First-principles data

[PBEsol] GaFeRbF₆ (P312), strained +3.6% in shear between [0001] and [1-100] (remark: doubtful: the cells may differ in a second way, such as a distortion that only some of them made, so their differences needn't come from the stated change): elastic strain energy = 0.779 meV per atom
[PBEsol] PbHg₃Te₄ (P-43m): lowest zone-center optical phonon frequency (negative if imaginary) = 12.16 cm-1